Computed values

amorphous HfO$_{2}$ film surface with an areal OH density of 6.7/nm², reaction O-H* + Hf(NMe2)4 → O-Hf(NMe2)3* + HNMe2 (Hf(NMe2)4 = tetrakis(dimethylamido)hafnium) at a full inhibitor layer of isopropanol (bound by iPrOH + OH* → C3H7O* + H2O; 5.0 per nm²), 1.19 nm² cell, gas at 10 Pa | transition-state theory on ωB97M-V//r2SCAN+rVV10 (remark: not checked against measurements; from a constrained structure, not a true saddle; one patch of a glass that a learned potential made; the final products' energy is unknown; with estimated vibrations) | log10 of the net turnover frequency in s⁻¹ at 150 °C, neglecting competing reactions: -49.2 | log10 of the net turnover frequency in s⁻¹ at 250 °C, neglecting competing reactions: -40.9 | log10 of the net turnover frequency in s⁻¹ at 350 °C, neglecting competing reactions: -35.2